First-principles data

| formula | space group | case | method | remark | isotropic part of the ⁴⁷Ti hyperfine tensor [MHz] | ⁴⁷Ti anisotropic hyperfine coupling b (A∥ = a + 2b) [MHz] |
|---|---|---|---|---|---|---|
| bixbyite In2O3 | Ia-3 | N on O's site next to Ti on In's site, charge +3, spin 1/2, on the In site with 6 O at a mean 2.19 Å, about C1 symmetry, nucleus: Ti with 5 O at 1.94 to 2.00 Å and 1 N at 1.97 Å, part of the defect, 1.97 Å from the atom with the most spin | HSE06 | transition-metal guests' couplings missed their lab check | 3.46 | 0.36 |